How well do first-principles methods describe Y3CuGeS7 (P63)?

Density: calculated: r²SCAN 4.24 g/cm³; r2SCANh 4.25 g/cm³ | measured: 4.314 g/cm³ (hexagonal, calculated from lattice parameters, X-ray diffraction)
Band gap: calculated: DD-r2SCANH with spin-orbit coupling 3.04 eV; r2SCANh 2.81 eV; r²SCAN 2.13 eV; HSE 2.86 eV | measured: 2.12 eV (hexagonal, approximate value)
Lattice constant c: calculated: HSE 5.812 Å | measured: 5.765 Å (hexagonal)
Lattice constant a: calculated: HSE 9.842 Å | measured: 9.835 Å (hexagonal)